Computed values

Crystal; Symmetry; System; Functional; Remark; Result
HfTa2C3; No. 71; (001) in-plane biaxial strain of -1.5%; DFT-r2SCAN; -; "near-Fermi-level density of states (DOS, window half-width ≈ 0.2 eV) 0.265 states/eV per atom; strain energy per atom 11.28 meV/atom; average in-plane normal stress (+ tensile, − compressive) -10.78 GPa"
Pd2CoNi; No. 156; -; DFT-PBEsol; -; "near-Fermi-level density of states (DOS, window half-width ≈ 0.2 eV) 1.190 states/eV per atom; Fermi-surface average of v_F 2.911 10⁵ m/s; spin polarisation of the electronic states near the Fermi level -67.69 %; maximum local spin moment 1.994 μB"
VSe2; -; sheet; DFT-PBEsol; doubtful; "near-Fermi-level density of states (DOS, window half-width ≈ 0.2 eV) 0.728 states/eV per atom; maximum local spin moment 0.261 μB"
Sr3Zr3In2N2; No. 115; -; DFT-PBE; -; near-Fermi-level density of states (DOS, window half-width ≈ 0.2 eV) 0.571 states/eV per atom
Ca2P; No. 166; -; r2SCAN+D3(BJ); -; "near-Fermi-level density of states (DOS, window half-width ≈ 0.2 eV) 0.508 states/eV per atom; Fermi-surface average of v_F 3.522 10⁵ m/s"
Heusler MnFe2Si; -; +2.4% axial strain along [111] at fixed cross-section; DFT-PBEsol; -; "near-Fermi-level density of states (DOS, window half-width ≈ 0.2 eV) 1.003 states/eV per atom; Fermi-surface average of v_F 1.307 10⁵ m/s; spin polarisation of the electronic states near the Fermi level 97.77 %; maximum local spin moment 2.447 μB; strain energy per atom 8.973 meV/atom; σ (uniaxial, tension positive) 11.01 GPa"
VW3; No. 65; (001) in-plane biaxial strain of +0.5%; WC; -; near-Fermi-level density of states (DOS, window half-width ≈ 0.2 eV) 0.478 states/eV per atom
Ru2Rh; No. 15; -; rVV10; -; near-Fermi-level density of states (DOS, window half-width ≈ 0.2 eV) 0.899 states/eV per atom